Computed values

Within r2SCAN+rVV10, Ge2 Se1 Sn2 Te3 (No. 6) is found to have a lattice constant b of 4.194 Å, a lattice constant c of 11.86 Å, a density of 6.011 g/cm³, a mean distance to the nearest neighbour of 2.724 Å, a β of the conventional cell of 90.69 ° and a shortest distance from Se to its first shell of neighbours of 2.512 Å.